[HSE06] (001)-oriented ScPdP surface (Pnma, no. 62), 3.7 Å film (remark: doubtful: it includes the strain energy of another functional's geometry): γ_surf = 1.63 J/m^2
[r²SCAN] Sc4GeO8 (C2/m), (100) surface, 15.1 Å film: γ_surf = 1.31 J/m^2
[GGA-PBEsol] (100)-oriented LaZrAs surface (P4/nmm, no. 129), 10.4 Å film: γ_surf = 1.38 J/m^2
[r²SCAN] (100)-oriented CoGa₂ surface (I4/mmm, no. 139), 5.9 Å film: γ_surf = 1.40 J/m^2
[HISS] (100)-oriented MnFeSn₄ surface (I422, no. 97), 9.7 Å film (remark: doubtful: it includes the strain energy of another functional's geometry): γ_surf = 0.79 J/m^2
[GGA-PBEsol] Co2ZnAl3 (P4/mmm), (110) surface, 8.1 Å film: γ_surf = 1.69 J/m^2
[GGA-PBEsol] (112̄0)-oriented YZrHCl surface (R3m, no. 160), 5.3 Å film: γ_surf = 0.89 J/m^2
[GGA-PBEsol] (110)-oriented Sr₄Mg₃Ag surface (P4/mmm, no. 123), 5.7 Å film: γ_surf = 0.51 J/m^2
[PET-OMat-S (machine-learned potential)] Sc3RuRh2Ga3 (P-62m), (10-10) surface, 18.9 Å film: γ_surf = 1.49 J/m^2
[r²SCAN] (112̄0)-oriented Ni₃Fe surface (R3̄m, no. 166), 4.9 Å film: γ_surf = 2.46 J/m^2
[HSE06] (001)-oriented IrSbTe surface (P2₁3, no. 198), 9.6 Å film: γ_surf = 1.12 J/m^2
[r²SCAN] (101)-oriented MoPt₃Cu₂ surface (P4/mmm, no. 123), 10.7 Å film (remark: doubtful: the cell, or its vacuum, may be too small for this result): γ_surf = 2.19 J/m^2